DFT results

We ran HSE06 on a (11-20) film of PdScSi (about 11 Å thick, orientation given in the ordered crystal's axes, with nickel in place of the outermost palladium) and found that its calculated band gap is 0.0 eV. When the (1 0 0) facet of NiSrGeN in P4/nmm (thickness t = 7.5 Å) is calculated with r2SCAN, the calculated band gap is 0.0 eV.